Computed values

regular-density glassy SiO$_{2}$ (structure created by bond switching), reaction Si-O + HCl → Si-Cl + H-O of one molecule with one Si-O bond, site selected as typical, Si–O distance 1.62 Å, first shell of 4 O for the attacked Si and 2 Si for the leaving O, Si–O–Si = 156° by PBE0-D3(BJ) on r²SCAN+rVV10 geometries (remark: not checked against measurements; the glass is a bond-switching model) -> energy of the molecule beside the bond before it reacts (relative to the free gas and the empty glass) -0.41 eV
amorphous-phase GeSe$_{2}$, reaction Se-Se + H2S → Se-SH + H-Se of one molecule with one Se-Se bond, at one 2.36 Å bond picked as typical, with the attacked Se bonded to 1 Se and 1 Ge, and the leaving Se to 1 Ge and 1 Se at an angle of 98° to the bond by r²SCAN+rVV10 (remark: not checked against measurements; a learned potential made the glass) -> energy of the molecule beside the bond before it reacts (relative to the free gas and the empty glass) -0.24 eV
amorphous-phase ZnSnO$_{3}$, reaction Zn-O + H2O → Zn-OH + H-O of one molecule with one Zn-O bond, for one 2.06 Å bond taken as typical, with O (coordinated to 3 Zn and 1 Sn, at 86°, 109° and 118° to the bond) displaced from the attacked Zn (4-fold coordinated by O) by r²SCAN+rVV10 (remark: not checked against measurements; a learned potential made the glass; other bonds change too; the search is unsure in glasses with a metal) -> energy of the molecule beside the bond before it reacts (relative to the free gas and the empty glass) 0.64 eV
amorphous-phase LaAlO$_{3}$, reaction Al-O + CH3OH → Al-OCH3 + H-O of one molecule with one Al-O bond, for one 1.75 Å bond taken as typical, with O (coordinated to 2 Al and 2 La, at 85°, 121° and 126° to the bond) displaced from the attacked Al (4-fold coordinated by O) by PBE0-D3(BJ) on r²SCAN+rVV10 geometries (remark: not checked against measurements; a learned potential made the glass; other bonds change too; the search is unsure in glasses with a metal) -> energy of the molecule beside the bond before it reacts (relative to the free gas and the empty glass) 2.20 eV
amorphous-phase GeSe, reaction Ge-Se + H2 → Ge-H + H-Se of one molecule with one Ge-Se bond, attack on Ge bonded to 4 Se, cleaving one 2.4 Å bond to Se that bridges 2 Ge at 94°, site chosen for low product energy by rev-vdW-DF2 on r²SCAN+rVV10 geometries (remark: not checked against measurements; a learned potential made the glass) -> energy of the molecule beside the bond before it reacts (relative to the free gas and the empty glass) 0.22 eV
amorphous-phase Si$_{4}$O$_{5}$N$_{2}$, reaction Si-N + HCl → Si-Cl + H-N of one molecule with one Si-N bond, one 1.75 Å bond picked for low TS energy and forming Si–N–Si angles of 115° and 129°, with 2 O and 2 N on the attacked Si and 3 Si on the leaving N by PBE0-D3(BJ) on r²SCAN+rVV10 geometries (remark: not checked against measurements; a learned potential made the glass) -> energy of the molecule beside the bond before it reacts (relative to the free gas and the empty glass) -0.46 eV
amorphous-phase Ta$_{3}$N$_{5}$, reaction Ta-N + HBr → Ta-Br + H-N of one molecule with one Ta-N bond, single representative site, r(Ta–N) = 2.12 Å, 6 N on the attacked Ta, 4 Ta on the leaving N, angles to the bond 88°/99°/171° by r²SCAN on r²SCAN+rVV10 geometries (remark: not checked against measurements; a learned potential made the glass; other bonds change too; the search is unsure in glasses with a metal) -> energy of the molecule beside the bond before it reacts (relative to the free gas and the empty glass) 4.35 eV
amorphous-phase GeO$_{2}$, reaction Ge-O + NH3 → Ge-NH2 + H-O of one molecule with one Ge-O bond, one chosen typical bond, 1.76 Å, Ge under attack bonded to O at 1.74, 1.75, 1.76, 1.77 Å, leaving O with 2 Ge inclined 126° to the bond by r²SCAN on r²SCAN+rVV10 geometries (remark: not checked against measurements; a learned potential made the glass; other bonds change too) -> energy of the molecule beside the bond before it reacts (relative to the free gas and the empty glass) -0.82 eV
Si$_{40}$O$_{70}$ model of amorphous SiOₓ with x = 1.75, reaction Si-O + HCl → Si-Cl + H-O of one molecule with one Si-O bond, one representative reaction site, 1.62 Å bond, target Si linked to 3 O and 1 Si, leaving-group O linked to 2 Si at 156° to that bond by PBE0-D3(BJ) on r²SCAN+rVV10 geometries (remark: not checked against measurements; the glass is a bond-switching model) -> energy of the molecule beside the bond before it reacts (relative to the free gas and the empty glass) 0.90 eV
H$_{12}$Si$_{108}$ model of a-Si:H with 10% H, reaction Si-H + HBr → Si-Br + H2 of one molecule with one Si-H bond, one selected 1.49 Å bond with a low TS, the attacked Si bonded to H at 1.49 Å and to Si at 2.37, 2.42 and 2.48 Å, the leaving H bonded to 1 Si by r²SCAN on r²SCAN+rVV10 geometries (remark: not checked against measurements; a learned potential made the glass; some cells of the glass have a lower form) -> energy of the molecule beside the bond before it reacts (relative to the free gas and the empty glass) 0.22 eV
amorphous Si$_{46}$N$_{32}$C$_{26}$H$_{28}$ (SiCN:H, [H] = 21 at.%), reaction Si-H + HBr → Si-Br + H2 of one molecule with one Si-H bond, at one 1.49 Å bond picked for a low transition state, with the attacked Si bonded to H at 1.49, N at 1.81, C at 1.94 and C at 2.13 Å, and the leaving H to 1 Si by PBE0-D3(BJ) on r²SCAN+rVV10 geometries (remark: not checked against measurements; the glass is a bond-switching model; this glass's gap and easiest reactions may be those of defects) -> energy of the molecule beside the bond before it reacts (relative to the free gas and the empty glass) -0.63 eV
amorphous-phase La$_{2}$Si$_{2}$O$_{7}$, reaction Si-O + NH3 → Si-NH2 + H-O of one molecule with one Si-O bond, scission of one typical 1.71 Å bond, first shell of attacked Si: 4 O, of departing O: 2 Si + 1 La, O-centered angles involving this bond 88° and 127° by rev-vdW-DF2 on r²SCAN+rVV10 geometries (remark: not checked against measurements; a learned potential made the glass; other bonds change too; the search is unsure in glasses with a metal; includes a lasting rearrangement of the glass) -> energy of the molecule beside the bond before it reacts (relative to the free gas and the empty glass) 0.64 eV
amorphous-phase ZrSiO$_{4}$, reaction Zr-O + NH3 → Zr-NH2 + H-O of one molecule with one Zr-O bond, single reaction site chosen for low E$_{TS}$ and low E$_{product}$, 1.93 Å bond, first shell of attacked Zr: 7 O, of leaving O: 2 Zr, θ(Zr–O–Zr) = 116° by PBE0-D3(BJ) on r²SCAN+rVV10 geometries (remark: not checked against measurements; a learned potential made the glass; other bonds change too; the search is unsure in glasses with a metal) -> energy of the molecule beside the bond before it reacts (relative to the free gas and the empty glass) -0.87 eV
phosphosilicate glass (P/Si molar ratio 0.125, simulated as Si$_{32}$P$_{4}$O$_{74}$), reaction Si-O + CH3OH → Si-OCH3 + H-O of one molecule with one Si-O bond, site selected as typical, Si–O distance 1.61 Å, first shell of 4 O for the attacked Si and 2 Si for the leaving O, Si–O–Si = 162° by r²SCAN on r²SCAN+rVV10 geometries (remark: not checked against measurements; the glass is a bond-switching model) -> energy of the molecule beside the bond before it reacts (relative to the free gas and the empty glass) -0.15 eV
methyl-terminated OSG (SiCOH) with Me/Si ≈ 0.33 (Si$_{30}$C$_{10}$O$_{55}$H$_{30}$ cell), reaction Si-O + CH3OH → Si-OCH3 + H-O of one molecule with one Si-O bond, single 1.63 Å bond picked for low TS energy, attacked Si 4-fold coordinated by O, leaving O 2-fold coordinated by Si, bond angle at that O 126° by r²SCAN on r²SCAN+rVV10 geometries (remark: not checked against measurements; the glass is a bond-switching model) -> energy of the molecule beside the bond before it reacts (relative to the free gas and the empty glass) -0.33 eV
fluorosilicate glass (SiOF) with 7% F (modelled as Si36F8O68), reaction Si-O + H2S → Si-SH + H-O of one molecule with one Si-O bond, at one 1.61 Å bond picked as typical, with the attacked Si bonded to 4 O, and the leaving O to 2 Si at an angle of 168° to the bond by rev-vdW-DF2 on r²SCAN+rVV10 geometries (remark: not checked against measurements; the glass is a bond-switching model) -> energy of the molecule beside the bond before it reacts (relative to the free gas and the empty glass) 0.25 eV